Crystal	Symmetry	Theory	Result
V2Sc3Si3	P6_3/mcm, hexagonal	r²SCAN	average Bader charge of Sc 1.37 e; average Bader charge of V 0.75 e; average Bader charge of Si -1.75 e
Tl2IBr3	Ibam, orthorhombic	r²SCAN+rVV10 shifted to the HSE06 gap	calculated absorption onset relative to the band gap 0.25 eV; direct-transition absorption onset at α = 10 × 10⁴ cm⁻¹ 2.88 eV; absorption coefficient at 589 nm from direct transitions 0.00 per μm; ideal solar cell efficiency for a 0.5 μm thick absorber with direct absorption only 9.3 %